Within DFT (r2SCAN), pirquitasite (AZTS) (I-4) is found to have a largest normal-mode wavenumber at the simulation cell's Brillouin-zone center of 339.6 cm-1.
Within hybrid DFT (HSE06), gallium orthovanadate (GaVO4) (C2/m) is found to have a largest normal-mode wavenumber at the simulation cell's Brillouin-zone center of 1012 cm-1.